Calculated properties

formula  space group  system  functional  remark  result  measured
NbTaLi2O6  C2  +1% uniaxial strain parallel to [010]  PBE  -  atomic volume 12.6 A^3/atom  -
AlScBi2O6  P4/mmm  at p = 10 GPa  PBEsol  doubtful  directional harmonic mean hole mass ⟨1/mh*⟩⁻¹ 1.275 m_e  -
ordered Ta0.375Nb0.625N  Imm2  +2.4% strain along the [001] axis, no transverse cell relaxation  PBE  -  D(E) averaged from about 0.4 eV below to about 0.4 eV above EF 0.205 states/eV per atom; strain energy 10.73 meV atom⁻¹; uniaxial normal stress (compression negative) 13.30 GPa  -
AuNi  P4/mmm  -  WC  -  D(E) averaged from about 0.2 eV below to about 0.2 eV above EF 1.308 states/eV per atom; spin polarization near EF -65.22 %; maximum site-projected spin moment 0.380 μB  -
Ti3Si3N8  Pm  -  PBE  -  atomic volume 12.3 A^3/atom  -
Ta2LiRbO6  Amm2  ε_biax = -3% in the (001) plane, all other strains zero  revPBE  -  directional harmonic mean hole mass ⟨1/mh*⟩⁻¹ 1.661 m_e; strain energy 30.74 meV atom⁻¹; mean in-plane normal stress in the tension-positive convention -13.27 GPa  -
AlGaIn2As4  Pmm2  (010) in-plane biaxial strain of +3.6%  PBEsol  -  maximum first-shell Ga–neighbour separation r_max 2.550 Å; lattice strain perpendicular to the (010) planes -2.043 %  -
ordered CdS0.5Se0.5  P4/mmm  -  MS2  doubtful  D(E) averaged from about 0.2 eV below to about 0.2 eV above EF 0.035 states/eV per atom  -
MgSnO2  Imma  -  HSE06@PBE  -  calculated energy band gap 2.35 eV  -
SnHfP2I2  Pm  -  r2SCAN  -  calculated energy band gap 0.00 eV  -
ZnAu2SiS4  I-42m  at p = 6 GPa  r2SCAN  -  relative change in volume ΔV/V0 -6.328 %  -
Sn2AgAu  Imm2  -  PET-OMat-S (machine-learned potential)  -  formation enthalpy -0.10 eV atom⁻¹  -
ordered AlAs0.5Sb0.5  R3m  -  LDA  -  lowest Γ-point phonon frequency excluding acoustic modes (imaginary reported as negative) 58.99 cm⁻¹  -
Ru3Sb4  C2/m  -  PET-OMAD-S (machine-learned potential)  -  incompressibility 131 GPa  -
ScInO3  P6_3/mmc  ε_biax = +1% in the (0001) plane, all other strains zero  PBEsol  -  strain energy 3.165 meV atom⁻¹; mean in-plane normal stress in the tension-positive convention 4.160 GPa  -
cubic K3Sb  Fm-3m  -  GW (G0W0@PBEsol)  -  calculated Eg (direct) 1.555 eV  band gap = 1.4 eV (cubic, p-type)